slab model of the orthorhombic Pca21 ZrO2 (101) surface (free-standing, 8 cation layers), P along [001], double-sided H2O adsorption (4 per face) with 1 H⁺ removed at P+ and re-adsorbed at P−, all per 37 Å² cell by r2SCAN+rVV10 (remark: not checked against measurements) → average M–(μ_3-OH) bond length at the P+ surface 2.28 Å, mean Bader charge on OH bonded to 3 cations at the positive polar face -0.70 e, average Bader charge of H2O coordinated to 1 cation on the positively polarized surface 0.01 e
Si2N2O [Cmc21], Al_Si-Al_Si, charge state -1, total spin 1/2, approximate point group C1 by DD-PBE0 on HSE06 geometries → combined contribution of all aluminum atoms to the net spin magnetisation 0.00 electrons, combined contribution of all nitrogen atoms to the net spin magnetisation 0.94 electrons, combined contribution of all oxygen atoms to the net spin magnetisation 0.05 electrons, combined contribution of all silicon atoms to the net spin magnetisation 0.01 electrons
amorphous In-Ga-Zn oxide (In:Ga:Zn = 3:1:1), In atom (bonded to 5 O; 3.87 Å from the defect) at interstitial H (charge -1; as H on metal; nearest metals In at 1.9 Å, In at 2.0 Å, Zn at 2.7 Å, Ga at 2.9 Å and In at 3.4 Å) by r²SCAN (remark: such values missed their lab check, which had only other elements; a learned potential made the glass; usually not the lowest form at this charge) → ¹¹⁵In NMR quadrupolar coupling parameter C_Q 249 MHz, EFG asymmetry parameter η 0.35
O vacancy with added H near the interface of amorphous Al2O3 on SnO(001), depth in SnO = 2.7 Å, relative to interface 1 by HSE06+D3(BJ) (remark: one site in one model; includes a wider rearrangement of the stack; the passivant doesn't stay bonded at the defect; not checked against measurements) → H binding energy at fixed charge state q = +2 (free-atom reference, positive = bound) 2.09 eV
Al3Sc [Pm-3m], L1_2 structure, uniaxial strain normal to (100), lateral lattice fixed by r²SCAN (remark: past the first instability in r2SCAN) → true tensile stress at 33% strain 19.0 GPa, true tensile stress at 36% strain 18.6 GPa
single adsorbed silver atom on (111)-oriented gold strained 3% in biaxial tension by transition-state theory on RPBE with r2SCAN+rVV10's prefactor (remark: not checked against measurements; only a scale, as the barrier is under 3 kT) → Γ_hop per path in the easiest direction at 100 °C 1.7e+11 s⁻¹, Γ_hop per path in the easiest direction at 250 °C 3.4e+11 s⁻¹, Γ_hop per path in the easiest direction at 400 °C 4.9e+11 s⁻¹
W(CH3)6 adsorbate on a tetragonal WSi2(112) slab with Si termination and a pre-existing H adlayer of 7.2 atoms nm⁻², 1.24 nm² surface supercell by rev-vdW-DF2 → longest W–C bond in the adsorbed species 2.23 Å
HfZrO4 [Pc], W on Hf's site next to interstitial O, polar orthorhombic phase, Hf and Zr in alternate (001) planes, charge -2, spin 1, about C1 symmetry, nucleus: Hf with 8 O at 2.07 to 2.35 Å, 3.5 Å from the atom with the most spin by r2SCAN on HSE06 geometries (remark: hardly checked against measurements for such a metal; the isotropic part lacks core polarization) → ¹⁷⁷Hf Fermi contact hyperfine interaction 9.79 MHz, ¹⁷⁷Hf anisotropic hyperfine parameter b (A∥ = a + 2b) 0.46 MHz
α-cristobalite SiO2(101) with 4.9 single silanols per nm², reaction O-H* + AlMe2Cl → O-AlMe2* + HCl (first ligand exchange), 1.63 nm² cell by transition-state theory on r2SCAN+rVV10 (remark: this method missed its lab check on barriers) → log10 reaction rate (s⁻¹ per free site, from the gas, 1 Torr, 400 °C) 4.6, common logarithm of the rate coefficient in s⁻¹ for reaction from the adsorbed state at T = 100 °C 3.7, common logarithm of the rate coefficient in s⁻¹ for reaction from the adsorbed state at T = 200 °C 5.6, common logarithm of the rate coefficient in s⁻¹ for reaction from the adsorbed state at T = 300 °C 6.8, common logarithm of the rate coefficient in s⁻¹ for reaction from the adsorbed state at T = 400 °C 7.6
2H-MoS2, P_S-F_S, 2H polytype, at the measured lattice, charge 0, atom: Mo with 1 F at 2.23 Å, 4 S at 2.37 to 2.40 Å and 1 P at 2.41 Å, 2.2 Å from the defect by r2SCAN ΔSCF (remark: such values missed their lab check, which had only other elements) → Mo 3d core-level shift (CLS) referenced to the ideal bulk crystal -0.05 eV, initial-state Mo 3d binding-energy shift with respect to the pristine crystal -0.01 eV, final-state contribution to the Mo 3d core-level shift relative to the perfect crystal -0.04 eV
hexagonal GaN, Li_Ga, charge q = 0, 2S = 2 by r²SCAN (remark: sensitive to a small gap between the defect's levels) → radial force constant of the shortest Li–N pair 1.7 eV/Å², bond-stretching force constant between lithium and its 2nd closest nitrogen atom 1.1 eV/Å², radial force constant per pair for the 3rd to 4th shortest Li–N distances 0.5 eV/Å²
amorphous In-Ga mixed oxide with a molar In-to-Ga ratio of 2:1, O atom (neighbours In at 2.09 Å (which has 6 O), In at 2.17 Å (6 O), In at 2.22 Å (6 O)), pristine, quenched model 8, 1 eV broadening, energies calibrated against the measured ZnO peak by r2SCAN with a full core hole (remark: such values missed their lab check; a learned potential made the glass) → O K-edge absorption onset at a cross section of 0.25 Mb 530.52 eV, centre of gravity of the oxygen K-edge X-ray absorption spectrum over 528–548 eV 538.12 eV, O K-edge NEXAFS peak position (1st of 3) 532.2 eV, E_peak (O K-edge XAS, 2nd of 3 peaks) 537.0 eV, position of the 3rd of 3 oxygen K-edge X-ray absorption peaks 544.1 eV
O vacancy with added H and OH near the interface of SiO2 on the polar faces of 4H-SiC, depth 0.9 Å from interface 1 into amorphous SiO2, 4H-SiC Si face (0001) by TASK (remark: one site in one model; shallow levels aren't counted; a lower structure may be missing) → stable charge state at the VBM of 4H-SiC 2 e, stable charge state for E_F at the 4H-SiC conduction band minimum 0.00 e
homogeneous gas-phase protolytic reaction between SiBr3I and HI producing SiBr2I2 and HBr by transition-state theory with Eckart tunneling on r2SCAN-D4//ωB97X-D3(BJ) (remark: the same calculation in ωB97M-V missed its lab check on rates) → log10 of the high-pressure-limit rate constant (cm³ molecule⁻¹ s⁻¹) at 100 °C -35.1, log10 of the high-pressure-limit rate constant (cm³ molecule⁻¹ s⁻¹) at 200 °C -30.5, log10 of the high-pressure-limit rate constant (cm³ molecule⁻¹ s⁻¹) at 300 °C -27.4, log10 of the high-pressure-limit rate constant (cm³ molecule⁻¹ s⁻¹) at 400 °C -25.2
bare β-Ga2O3(010), surface Ga atom (bonded to 3 O, and to I of the adsorbate; 0.1 Å below the adsorbate-free surface's top heavy atom; one of 2 alike) beside reacted SiH2I2 (split into SiH2 (on O) and 2 × I (on Ga)), coverage 0.73 per nm² by PBEsol ΔSCF on r2SCAN+rVV10 geometries (remark: its lab check passed, but had no case like this; the surface is metastable, as it has a lower form; its calibration, in a metal, may not carry over; other products may be lower) → E_B(Ga 2p3/2) (adsorbate-free surface E_vac = 0, calibrated to one experimental line) 1123.34 eV
gaseous GaH2(hmds), name: (bis(trimethylsilyl)amido)dihydridogallium by G0W0@ωB97X-D3(BJ)//ωB97X-D3(BJ) (remark: not checked against measurements) → binding energy of occupied level 14, counted from the highest, with levels of like energy grouped 16.3 eV, binding energy of occupied level 15, counted from the highest, with levels of like energy grouped 21.9 eV, binding energy of occupied level 16, counted from the highest, with levels of like energy grouped 22.5 eV, binding energy of occupied level 17, counted from the highest, with levels of like energy grouped 22.8 eV, binding energy of occupied level 18, counted from the highest, with levels of like energy grouped 24.7 eV, binding energy of occupied level 19, counted from the highest, with levels of like energy grouped 26.0 eV